Computed values

HISS + transition-state theory with r²SCAN prefactors predicts that H_i defect in amorphous In-Ga-Zn oxide, cation ratio In:Ga:Zn = 3:1:2 (number of atoms: 168, sample index: 2) (remark: a learned potential made the glass; the activation energy is too high, to judge by measurements) has a log10 of the pre-exponential factor of the diffusion coefficient in cm²/s, q = +1, from 100 to 400 °C of -1.0.